CuB2SnO6 [P-1] | r2SCAN | maximum local spin moment 0.736 μ_B
ordered Mg1.875Cd0.125Rh [Imm2, orthorhombic] | rMS-RPBEl | mean density of states in a window of roughly ±0.4 eV centred on EF 0.408 states/eV per atom
ordered MgGa0.5In1.5O4 [R3m, rhombohedral] | HSE06 | cell volume per atom 12.0 Å3/atom
La5In3 [C2/c, monoclinic], neutral missing In atom (next to 2 In and 8 La), 32-atom simulation cell | optPBE-vdW | mean density of states in a window of roughly ±0.4 eV centred on EF 1.318 states/eV per atom